Calculated properties

Q: What does GGA-PBEsol give for InAlSb2 (R3m) (+1.6% uniaxial strain along [11-20])?
A: The energy relative to the unstrained cell is 1.625 meV/atom and the uniaxial stress, positive in tension is 1.016 GPa.

Task: estimate the HSE result for W2B (I4/mcm) ((110) biaxial strain, ε = -1.5%).
Answer: density of states within about 0.2 eV of the Fermi level 0.423 states/eV per atom

Task: estimate the r²SCAN result for ScGaAl2N4 (Cmmm) (under an applied pressure of 8 GPa).
Answer: lattice constant a 5.895 Å, lattice constant b 8.344 Å, lattice constant c 2.971 Å, density 5.105 g/cm³, mean distance to the nearest neighbour 2.068 Å and shortest distance from Ga to its first shell of neighbours 2.041 Å

Task: estimate the MACE-MPA-0 (machine-learned potential) result for Cs4Cu3Ag (Pmm2).
Answer: bulk modulus 12 GPa

Task: estimate the vdW-DF3-opt1 result for NaIr2 (Fd-3m).
Answer: theoretical band gap 0.00 eV

Task: estimate the GGA-PBEsol result for hcp Cd (P63/mmc).
Answer: bulk modulus 53 GPa
In experiments on Cd (P63/mmc), the bulk modulus is 48.8 GPa (hexagonal, single crystal, 300 K, Reuss value from single-crystal elastic constants).

Q: What does AM05 give for Rb3KNa4S4 (I4mm)?
A: The hole mass (harmonic mean over directions) is 1.420 m_e and the energy of mixing from KNaS and RbNaS in the P4/nmm structure is 1.926 meV/atom.

Q: What does r²SCAN give for HfTaW (Imma)?
A: The lattice constant a is 5.350 Å, the lattice constant b is 5.554 Å, the lattice constant c is 7.654 Å, the density is 15.87 g/cm³ and the mean distance to the nearest neighbour is 2.850 Å.

Q: What does GGA-PBEsol give for CsKH2I4 (I422) (fixed CsRbH2I4 cell)?
A: The theoretical smallest direct gap is 3.698 eV.

Q: What does AM05 give for Sr4ZnCuO6 (C2/m) (remark: doubtful: it includes the strain energy of another functional's geometry)?
A: The formation energy is -2.23 eV per atom.

Q: What does HSE give for HfZrGe2 (R-3m)?
A: The volume is 20.1 Å³ per atom.

Q: What does HSE give for Ag2GaBSe3S (P1)?
A: The formation energy is -0.39 eV per atom.